r2SCAN + T-matrix and Boltzmann transport run on 4H-SiC (P63mc, No. 186), tungsten interstitial (W_{i}), 4H polytype, neutral, 1e20 defects/cm³, 300 K, relaxation-time approximation (remark: this method missed its lab check) finished: frequency up to which the spectral thermal conductivity integrates to 50% of κ_lat = 2.1 THz, phonon MFP Λ at κ_cum/κL = 50% = 1100 nm
RPBE//rev-vdW-DF2 run on *MoCl4 → *MoCl3 + *Cl on NH*-precovered Mo(110), 7.1 NH* nm⁻², 1.12 nm² of surface per periodic cell (remark: the layer rearranges into a higher form than its reference, and a lower one may exist; it may split as it lands; the layer has a lower arrangement that the search missed; the barrier may be far too high, as the path may not begin at the reactant's lowest pose; the search may have missed a lower arrangement of the layer) finished: transition-state energy relative to the adsorbed reactant = 0.61 eV
LAK on r2SCAN geometries run on amorphous In-Zn oxide (In:Zn = 1:5), Zn atom (bonded to 4 O; 3.29 Å from the defect) at interstitial H (charge -1; as a hydroxyl; nearest metals Zn at 2.4 Å, Zn at 2.5 Å, Zn at 2.5 Å, Zn at 2.6 Å and Zn at 2.7 Å) (remark: such values missed their lab check; a learned potential made the glass; metals trap two of the electrons, and in HSE06 such forms are almost never as stable as charge +1; includes a lasting rearrangement of the glass) finished: QCC C_Q for Zn-67 = 13.4 MHz
rev-vdW-DF2 with HSE06 band edges run on α-GeTe, aluminum replacing germanium (Al_{Ge}), Δμi = 0 for all elements, relative to the elemental phases (remark: not checked against measurements) finished: formation energy (EF = Eg/2) = -0.06 eV, equilibrium charge state for a mid-gap Fermi level = -1 e
transition-state theory with Eckart tunneling on ωB97M-V//ωB97X-D3(BJ) run on gas-phase reaction HfCp2Cl2 + C6H5OH → Hf(OC6H5)CpCl2 + CpH, second reactant: a molecular model of a phenolic hydroxyl; surface modeled: an oxidised carbon mask, or a resist (remark: not checked against measurements; part of the path wasn't followed, so the barrier may be higher) finished: log10 of the per-collision reaction probability at 100 °C in the high-pressure limit = -15.5, log10 of the per-collision reaction probability at 200 °C in the high-pressure limit = -13.8, log10 of the per-collision reaction probability at 300 °C in the high-pressure limit = -12.6, log10 of the per-collision reaction probability at 400 °C in the high-pressure limit = -11.7
r2SCAN + Boltzmann transport with a constant mean free path run on Zr3Cu4Si4 (Immm, No. 71), r²SCAN geometry, a < b < c setting (remark: not checked against measurements) finished: three-axis average of the transverse orbital MR at a field-mean free path product of 100 T nm = 1.6 %, three-axis average of the transverse orbital MR at a field-mean free path product of 1000 T nm = 46 %, orbital Δρ∥/ρ0 averaged over three axes at Bℓ = 100 T·nm = 0.87 %, orbital Δρ∥/ρ0 averaged over three axes at Bℓ = 1000 T·nm = 18 %
scalar-relativistic r2SCAN run on isolated Ga⁰–Sn⁰ atom pair, interaction energy as a fraction of the bare internuclear repulsion, lowest state identified (remark: not checked against measurements) finished: screening function at r = 1.3 Å = 0.00249, screening function at r = 1.4 Å = 0.00172, screening function at r = 1.5 Å = 0.00118, screening function at r = 1.6 Å = 0.000785, screening function at r = 1.8 Å = 0.000296, screening function at r = 2 Å = 3.96e-05
transition-state theory on PBEsol with r2SCAN+rVV10's prefactor run on isolated Pd atom on bare Si(100) with tilted surface dimers in p(2×2) order (remark: the same calculation in r2SCAN+rVV10 missed its lab check on barriers) finished: single-path hopping rate in the second most favorable direction at 25 °C = 0.0071 s⁻¹, single-path hopping rate in the second most favorable direction at 100 °C = 5.5 s⁻¹, single-path hopping rate in the second most favorable direction at 250 °C = 11000 s⁻¹, single-path hopping rate in the second most favorable direction at 400 °C = 720000 s⁻¹
transition-state theory on r2SCAN+rVV10 (no better than guessing on published processes) run on (100) face of Cu2O with 5.6 bridging OH groups per square nanometer, as a model of natively oxidized copper, against amorphous SiO2 with 4.1 OH groups per square nanometer, initial uptake of trimethylaluminium with no inhibitor, precursor supplied at 10 Pa (remark: this method missed its lab check on sticking probabilities; first steps on ideal surfaces, not a film's selectivity; one patch of a glass that a learned potential made; the slab has a lower form; this approach missed its lab check on selectivity) finished: orders of magnitude in uptake-rate ratio, oxidized Cu over SiO2, at 150 °C = 0.0, orders of magnitude in uptake-rate ratio, oxidized Cu over SiO2, at 250 °C = 0.0, orders of magnitude in uptake-rate ratio, oxidized Cu over SiO2, at 350 °C = 0.0
rev-vdW-DF2//r2SCAN+rVV10 run on amorphous Al2O3 with 7.2 OH per nm², inhibitor layer of methanethiol (bound by MeSH + OH* → CH3S* + H2O), 1.11 nm² cell (remark: r2SCAN+rVV10 missed its lab check on layers' densities and losses; one patch of a glass that a learned potential made; the full layer is unfavourable at 200 °C and 100 Pa; the slab has a lower form) finished: reaction energy per added molecule from 3.6 to 4.5 per nm² = 0.28 eV, reaction energy per added molecule from 4.5 to 5.4 per nm² = 0.67 eV
r²SCAN run on In in hcp Ru at the symmetric tilt grain boundary with boundary plane (10-11) and rotation axis [1-210], substitutional at the most open Ru site, one solute per 0.66 nm² (remark: this method missed its lab check) finished: impurity segregation energy with respect to the substitutional position in bulk Ru (negative = attractive) = -0.34 eV
LAK on r2SCAN geometries run on amorphous InGaZnO4, H atom (of a hydroxyl; nearest O at 0.973 and 2.37 Å; its O has Ga at 2.08 Å (which has 5 O), Zn at 2.11 Å (4 O), In at 2.19 Å (5 O)) at an O vacancy holding two H (charge +2; as one H on metal and a hydroxyl; the missing O was bonded to 2 In and 1 Ga; nearest metals Ga at 1.8 Å, In at 2.1 Å, In at 3.0 Å, Ga at 3.7 Å and Ga at 3.7 Å) (remark: such values missed their lab check, which had only other elements; a learned potential made the glass) finished: electric quadrupole coupling constant C_Q of the ²H nucleus = 0.278 MHz, electric field gradient asymmetry parameter = 0.06
GGA-PBEsol run on MgO, nitrogen replacing oxygen (N_{O}), charge state q = 0, spin S = 1/2 (remark: sensitive to a small gap between the defect's levels) finished: force constant k of the N–Mg stretch (4 nearest Mg atoms) = 3.2 eV/Å², bond-stretching force constant k between N and its 5th through 6th closest Mg atoms = 2.7 eV/Å²
ωB97M-V without VV10//ωB97X-D3(BJ) run on gaseous Se(NMe2)(OH), name: (dimethylamido)(hydroxo)selenium (remark: not checked against measurements) finished: electronic contribution to the mean static polarizability = 10.1 Å³
r2SCAN on r2SCAN+rVV10 geometries run on unsupported (001) nanosheet comprising 6 cationic layers of t-ZrO2 (P42/nmc), Miller indices referred to a 3.6 × 3.6 × 5.2 Å cell, NH substituted for O, 2 per 26 Å² surface cell on each side (remark: not checked against measurements; sensitive to the arrangement of H) finished: magnitude of the vacuum-level step across the film = 0.00 eV
transition-state theory on RPBE//r2SCAN+rVV10 run on clean Ge(001)-(2×1) under −3.0% biaxial strain, reaction GeH4(g) → GeH3* + H* (dissociative adsorption) at the two atoms of one dimer (bare Ge and bare Ge), cell cross-section 2.41 nm² parallel to the surface (remark: r2SCAN+rVV10 missed its lab check on barriers) finished: lg(r/s⁻¹) per free surface site, gas → TS, 1 Torr, 300 °C = -4.5, lg(r/s⁻¹) per free surface site, gas → TS, 1 Torr, 400 °C = -3.3, lg(r/s⁻¹) per free surface site, gas → TS, 1 Torr, 500 °C = -2.4
r²SCAN run on wurtzite AlN with Sr on 4.17% of the cation sites and Zr on 4.17% of the cation sites, stress-free, one quasi-random Al44Sr2Zr2N48 cell finished: longitudinal wave velocity along the c axis at constant electric displacement = 10.07 km s⁻¹
PBEsol on r2SCAN+rVV10 geometries run on free-standing rutile (P42/mnm) TiO2(101) slab with 6 cation layers, 2×1 lateral supercell (A = 50 Å²), top and bottom surfaces each carrying 3 H2O (remark: the same calculation in r2SCAN+rVV10 missed its lab check) finished: surface formation energy (mean of both faces, relative to the crystal and free H2O at 0 K) = -0.12 J m⁻², ΔE_ads per H2O vs. the bare slab (exothermic if negative) = -1.297 eV
transition-state theory on rev-vdW-DF2//r2SCAN+rVV10 run on a-SiO2 (4.1 OH/nm²), reaction O-H* + ZnEt2 → O-ZnEt* + C2H6 (ZnEt2 = diethylzinc) at a full inhibitor layer of (dimethylamino)trimethylsilane (bound by SiMe3(NMe2) + H* → SiC3H9* + C2H7N; 2.8 per nm²), less one molecule per cell,, 1.45 nm² slab cell, gas phase at 10 Pa (remark: not checked against measurements; one patch of a glass that a learned potential made; the slab has a lower form; with estimated vibrations) finished: log₁₀ of the net reaction rate per surface site (s⁻¹) at 150 °C, side reactions ignored = -4.4, log₁₀ of the net reaction rate per surface site (s⁻¹) at 250 °C, side reactions ignored = -3.7, log₁₀ of the net reaction rate per surface site (s⁻¹) at 350 °C, side reactions ignored = -3.2
r2SCAN+rVV10//rev-vdW-DF2 run on Rh(CH2CHCHCH2)Cp adsorbed on Rh(211) (remark: the same calculation in rev-vdW-DF2 missed its lab check on binding energies; the slab's lower magnetic state isn't used) finished: Gibbs adsorption energy within the harmonic approximation at 200 °C and 10 Pa = -3.11 eV, Gibbs adsorption energy within the harmonic approximation at 300 °C and 10 Pa = -2.83 eV, Gibbs adsorption energy within the harmonic approximation at 400 °C and 10 Pa = -2.55 eV
LC-ωPBE-D3(BJ)/SMD//B3LYP-D4 run on Si etch reaction in which OH⁻(aq) accompanied by N(CH3)4⁺(aq) cleaves the Si-Si bond of the model cluster Si(SiH3)F2-SiH3, reactants plus 3 explicit H2O, preformed etchant complex conc. 1 M, associative mechanism (remark: this method missed its lab check) finished: G(reactant complex) − G(separated reactants) at 25 °C = 25.9 kJ/mol, ΔG(INT) vs. separated reactants (adduct, 25 °C) = -56.0 kJ/mol, free energy of the second transition state (Si–Si bond breaking with hydrogen transfer) with respect to the isolated reactants at 25 °C = 0.3 kJ/mol, ΔGPC relative to isolated reactants (T = 25 °C) = -160.0 kJ/mol
r2SCAN ΔSCF run on GaAs, boron replacing gallium (B_{Ga}), charge 0, atom: Ga with 4 As at 2.45 to 2.49 Å, 3.9 Å from the defect (remark: such values missed their lab check, which had only other elements; one k-point can split like atoms by about 0.3 eV) finished: ΔBE(Ga 2p) vs. defect-free bulk = 0.01 eV, initial-state contribution to the Ga 2p core-level shift relative to the perfect crystal = 0.02 eV, screening contribution to the Ga 2p binding-energy shift with respect to the pristine crystal = -0.01 eV
ωB97M-V//r2SCAN+rVV10 run on B2H6 adsorbed on amorphous Si3N4 with 4.3 NH2 and 4.3 NH per nm², coverage 0.86 per nm², reacted: 1 of its B on 1 N, rearranged, and in the adsorbate 1 B-H bond opened (remark: not checked against measurements; one small patch, and a learned potential made the glass; the surface is metastable, as it has a lower form; other products may be lower) finished: reactive adsorption energy from the gas (negative if exothermic) = -1.02 eV
RPBE//rev-vdW-DF2 run on the reaction CH2CHCH2O* → CH2CHCH2* + O* on Cu(111) finished: transition-state energy relative to the adsorbed reactant = 0.71 eV